Crystal, Space group, System, Theory, Result
LiCuAg3Zn4, No. 44, -, HSE03, cell volume per atom 15 Å^3/atom
Ti2MoGe2(101) surface, No. 127, 12.3 Å film, r²SCAN+SOC, WF 4.0 eV
NaPbIrH6, F-43m, "Pt substituting for Ir, 1 in 4", PET-OMat-S (machine-learned potential), ΔE_sub 0.6 eV
La2PdN2, No. 139, -, PET-OMat-S (machine-learned potential), cell volume per atom 18 Å^3/atom
Ta2VO6, No. 12, "neutral Ta-site vacancy, 36-atom cell", GW (G0W0@r²SCAN), theoretical widest band gap in the vicinity of the Fermi level 1.995 eV; theoretical energy of the lowest unoccupied state relative to the highest occupied state 1.995 eV
V2Ga3, P-1, -, r2SCAN, cell volume per atom 14 Å^3/atom
TiAsS4, No. 10, -, HSE06+D3(BJ), theoretical band gap 0.0 eV
CrGaAl2, I4/mmm, "Sb substituting for Cr, 1 in 8", r2SCAN, ΔE_sub 3.1 eV